{"formula": "Pt2GeSi", "sg": "Pmn21", "case": "(100) surface, 3.6 Å film", "xc": "PBEsol+SOC", "work function [eV]": 4.80}
{"formula": "Ti2SO (010) surface", "sg": "Imm2", "case": "t_film = 12.2 Å", "xc": "PBEsol", "work function [eV]": 3.65}
{"formula": "Cu5Zn2 (001) surface", "sg": "C2/m", "case": "t_film = 5.8 Å", "xc": "LDA", "work function [eV]": 4.67}
{"formula": "AgAl (100) surface", "sg": "P2/m", "case": "t_film = 13.5 Å", "xc": "PBE", "work function [eV]": 4.17}
{"formula": "HfZrNbS6", "sg": "Cm", "case": "freestanding sheet, 2-layer", "xc": "PBE+D3(BJ)", "work function [eV]": 5.45}
{"formula": "NiAs", "case": "thin film exposing the (11-20) face, approximately 7 Å thick, with Fe on the outermost Ni sites", "xc": "PBEsol", "work function [eV]": 4.95}
{"formula": "TaWTe4", "sg": "Cm", "case": "freestanding sheet, number of layers: 1", "xc": "PBE+D3(BJ)", "work function [eV]": 4.86}
{"formula": "ZnAl2 (10-10) surface", "sg": "P-3m1", "case": "t_film = 9.7 Å", "xc": "PBE", "work function [eV]": 3.92}
{"formula": "Ti2NbN3 (10-10) surface", "sg": "P-3m1", "case": "t_film = 7.8 Å", "xc": "LDA", "work function [eV]": 3.87}
{"formula": "TiMo (100) surface", "sg": "Cmmm", "case": "t_film = 11.1 Å", "xc": "PBE", "work function [eV]": 3.66}
{"formula": "WMo2Si6 (001) surface", "sg": "C222", "case": "t_film = 13.2 Å", "xc": "LDA", "work function [eV]": 4.32}
{"formula": "MoCo (101) surface", "sg": "P4/mmm", "case": "t_film = 12.8 Å", "xc": "r2SCAN", "work function [eV]": 5.08}
{"formula": "Sr2AuC", "case": "thin film exposing the (001) face, approximately 10 Å thick, with Al on the outermost Au sites", "xc": "PBE", "work function [eV]": 2.30}
{"formula": "B2 MgAu (110) surface", "sg": "Pm-3m", "case": "t_film = 20.8 Å", "xc": "PBE+D3", "work function [eV]": 4.16}
{"formula": "NbSi2C3 (11-20) surface", "sg": "P3m1", "case": "t_film = 7.9 Å", "xc": "r2SCAN", "work function [eV]": 4.17}
{"formula": "PdNi2 (10-10) surface", "sg": "P-3m1", "case": "t_film = 4.6 Å", "xc": "r2SCAN", "work function [eV]": 4.69}
{"formula": "TaSnS4", "sg": "P2/m", "case": "freestanding sheet, 2-layer", "xc": "optB88-vdW", "work function [eV]": 5.92}
{"formula": "ScNbSi2 (100) surface", "sg": "Pmn21", "case": "t_film = 7.4 Å", "xc": "MS2", "work function [eV]": 3.83}
{"formula": "CsCl-type AgY (110) surface", "case": "t_film = 15.2 Å", "xc": "WC", "work function [eV]": 3.37}
{"formula": "ordered W0.8Mo0.2 (010) surface", "sg": "Fmmm", "case": "t_film = 8.9 Å", "xc": "optB88-vdW", "work function [eV]": 4.57}
{"formula": "FeCu3 (110) surface", "sg": "P4/mmm", "case": "t_film = 7.2 Å", "xc": "PBE", "work function [eV]": 4.46}
{"formula": "NaMnP (100) surface", "sg": "P4/nmm", "case": "t_film = 5.6 Å", "xc": "r2SCAN", "work function [eV]": 2.86}
{"formula": "HfSnTe4", "case": "freestanding sheet", "xc": "PBEsol", "work function [eV]": 5.16}
{"formula": "PdAg2", "case": "thin film exposing the (001) face, ≈9-Å-thick layer, film plane {110} in the underlying cubic frame", "xc": "PBE", "work function [eV]": 4.29}